compound, symmetry, functional, enthalpy of formation [eV/atom]
ordered AlAs0.75Sb0.25, I-42m, vdW-DF3-opt2, -0.40